Calculated properties

1. substrate-free Hf₀.₅Zr₀.₅O₂ film with a thickness of 8 cation layers, cut parallel to the (011) plane of the polar Pca21 crystal, polar axis c, Hf and Zr in alternate planes, at -3% biaxial strain, bare: r2SCAN+rVV10 (remark: not checked against measurements; it may have no barrier to the lower form; only metastable) vacuum level at the polarization's positive face minus that at its negative face -1.44 eV
2. substrate-free ZrO₂ film with a thickness of 5 cation layers, cut parallel to the (111) plane of the polar Pca21 crystal, polar axis c, with 2 H2O taken up on each face per 46 Å² cell: PBEsol on r2SCAN+rVV10 geometries (remark: not checked against measurements; it may have no barrier to the lower form; sensitive to the arrangement of H; only metastable) vacuum level at the polarization's positive face minus that at its negative face -0.91 eV
3. a free-standing (0001) film of 6 cation layers cut from wurtzite (P63mc) ZnO, 2×2 cell, with 3 × (F⁻ added on the positive face and H⁺ added on the negative face) per 36 Å² cell: PBEsol on r2SCAN+rVV10 geometries (remark: not checked against measurements; unsure, as the film's gap is nearly or fully closed in r2SCAN+rVV10; sensitive to the arrangement of H) vacuum level at the polarization's positive face minus that at its negative face 5.55 eV
4. substrate-free HfO₂ film with a thickness of 8 cation layers, cut parallel to the (011) plane of the polar Pca21 crystal, polar axis c, bare: LDA on r2SCAN+rVV10 geometries (remark: not checked against measurements; it may have no barrier to the lower form; only metastable) vacuum level at the polarization's positive face minus that at its negative face -1.86 eV